Simulation summary

Nb3Rh in Pm-3n
functional: DFT (r2SCAN)
crystal density: 9.29 g/cm3
formation energy ΔEcp relative to the most competing phases: -28 meV/atom
E_coh: 6.50 eV atom⁻¹
Fermi-level density of states: 0.56 per eV per atom

CdNSc2 in Cmcm, No. 63
functional: DFT (r2SCAN)
crystal density: 5.44 g/cm3
E_coh: 4.69 eV atom⁻¹
Fermi-level density of states: 0.50 per eV per atom

Ga2O6Sr3 in I4/mmm, No. 139
functional: DFT (r2SCAN)
crystal density: 5.53 g/cm3
formation energy ΔEcp relative to the most competing phases: 16 meV/atom
E_coh: 5.20 eV atom⁻¹

Al2Si4Ta3 in C2, No. 5
functional: DFT (r2SCAN)
crystal density: 8.70 g/cm3
formation energy ΔEcp relative to the most competing phases: 42 meV/atom
E_coh: 5.93 eV atom⁻¹
Fermi-level density of states: 0.16 per eV per atom

alpha-O6P2Zn
functional: r2SCAN+rVV10
crystal density: 3.68 g/cm3
formation energy ΔEcp relative to the most competing phases: -43 meV/atom
E_coh: 5.14 eV atom⁻¹
measured: O6P2Zn (amorphous): density 2.88 g/cm³ (melt-quenched glass)

Ag2CdS2Se2Sn in C2, No. 5
functional: DFT (r2SCAN)
crystal density: 5.30 g/cm3
formation energy ΔEcp relative to the most competing phases: 4 meV/atom
E_coh: 3.06 eV atom⁻¹

Sr2FeTaO6 in P21/c
functional: r2SCAN+U
crystal density: 6.73 g/cm3
formation energy ΔEcp relative to the most competing phases: -48 meV/atom

CoKN in P21/c, No. 14
functional: DFT (r2SCAN)
crystal density: 3.36 g/cm3
E_coh: 3.51 eV atom⁻¹

BiO4Sc in Cmmm, No. 65
functional: DFT (r2SCAN)
crystal density: 6.83 g/cm3
formation energy ΔEcp relative to the most competing phases: 22 meV/atom
E_coh: 5.08 eV atom⁻¹

Li5TaO5 in C2/m
functional: DFT (r2SCAN)
crystal density: 4.60 g/cm3
formation energy ΔEcp relative to the most competing phases: 4 meV/atom
E_coh: 5.24 eV atom⁻¹

chalcopyrite CuInSe2 in I-42d
functional: r2SCAN+rVV10
crystal density: 5.77 g/cm3
formation energy ΔEcp relative to the most competing phases: -33 meV/atom
E_coh: 3.58 eV atom⁻¹
Fermi-level density of states: 0.00 per eV per atom
measured: density 5.77 g/cm³ (chalcopyrite), cohesive energy 3.239 eV per atom (mass spectrometry)

SbSnTi in Fddd, No. 70
functional: DFT (r2SCAN)
crystal density: 7.31 g/cm3
formation energy ΔEcp relative to the most competing phases: 49 meV/atom
E_coh: 3.83 eV atom⁻¹
Fermi-level density of states: 0.52 per eV per atom